Mg2CuGaS4 (I-42m); DFT-LDA; calculated E_g (direct): 1.685 eV
GaAlB₃N₅ (R3m); DD-r²SCANH+SOC; calculated E_g (direct): 5.567 eV